crystal, case, method, remark, Bader atomic charge q(Ru) in the electronic ground state [e], "Q_Bader of Ru (final state, incl. core-hole charge) [e]"
Ru(0001) fully covered with fcc-site H, "surface Ru atom (bonded to 2 H and 9 Ru, and to N of the adsorbate; 0.1 Å above the adsorbate-free surface's top heavy atom; one of 2 alike) beside reacted NH (turned into NH2 (with H from the slab, on Ru)), θ = 0.99 nm⁻²", r2SCAN on r2SCAN+rVV10 geometries, other products may be lower, 0.30, -0.02